α-AlPO₄ by r2SCAN (remark: doubtful) → hole effective mass mh* harmonically averaged over directions 3.915 mₑ
NaInTe₂ (I4/mcm, #140), under an applied pressure of 2 GPa by PBEsol+D3(BJ) → hole effective mass mh* harmonically averaged over directions 0.443 mₑ
K₄Cl₃Br (Pmmm, #47) by LDA → hole effective mass mh* harmonically averaged over directions 0.910 mₑ
Cd₅ZnS₅Se (P2, #3) by GLLB-SC → hole effective mass mh* harmonically averaged over directions 0.370 mₑ
PbZnSeTe (P3m1, #156) by PW91 → hole effective mass mh* harmonically averaged over directions 0.463 mₑ
GeSe, sheet, +1.5% uniaxial strain along a shortest lattice vector by PBEsol → hole effective mass mh* harmonically averaged over directions 0.114 mₑ, E_strain 1.085 meV atom⁻¹, uniaxial membrane stress (negative in compression) 0.646 N/m
Mg3Cd2ZnSe6 (P1), P1 order with 60% unlike pairs by PBEsol → hole effective mass mh* harmonically averaged over directions 0.384 mₑ, relative energy vs. the Cm ordering with 40% heteroatomic pairs -3.772 meV atom⁻¹
GeSc₂Se₂Te₂ (Imm2, #44) by rev-vdW-DF2 (remark: doubtful) → hole effective mass mh* harmonically averaged over directions 0.536 mₑ
CsRbSnBr₆ (F-43m, #216) by r2SCAN+D3(BJ) (remark: doubtful) → hole effective mass mh* harmonically averaged over directions 1.131 mₑ
NaAuRe2O8 (I-4), at 4.5 GPa by PBE (remark: doubtful) → hole effective mass mh* harmonically averaged over directions 3.751 mₑ
TiSiO₄ (P-3m1, #164) by PBEsol → hole effective mass mh* harmonically averaged over directions 1.130 mₑ, GH 29.46 GPa, VRH Young's modulus 81.43 GPa, elastic stiffness constant C11 150.4 GPa, elastic stiffness constant C12 86.39 GPa
Cs2ZrBr3I3 (R3m), +1% biaxial strain in the (0001) plane by r2SCAN → hole effective mass mh* harmonically averaged over directions 0.861 mₑ, E_strain 0.431 meV atom⁻¹, average of the two in-plane principal stresses (tension taken as positive) 0.195 GPa